First-principles data

Crystal  Space group  Case  Theory  Result
anticotunnite Mg2Si  -  uniaxial [001] strain of -1.6%  PET-OMat-S (machine-learned potential)  total energy per atom referenced to zero strain 1.507 meV atom⁻¹; tension-positive uniaxial stress -1.584 GPa
RbSc5Te4Se4  Cm  +2.4% biaxial strain in the (001) plane  CHGNet 0.3.0+D3(BJ) (machine-learned potential)  total energy per atom referenced to zero strain 3.278 meV atom⁻¹; average in-plane stress (tensile positive) 0.770 GPa